a Si dangling bond (backed by two Ge and one O) with added Br near the interface of HfO2/SiO2 on Si0.75Ge0.25(001) strained to Si, 0.4 Å into the Si0.75Ge0.25 from interface 4, the lower (001) face of Si0.75Ge0.25 against SiO2 / r²SCAN (remark: one site in one model; the site was built around H, so may be tight; a lower structure may be missing; not checked against measurements) / passivation reaction energy (negative if exothermic) exchanging atoms with Br2 molecules (Fermi level at mid-gap of Si0.75Ge0.25) -2.71 eV / passivation reaction energy (negative if exothermic) from HBr, releasing 1/2 H2 (Fermi level at mid-gap of Si0.75Ge0.25) -2.18 eV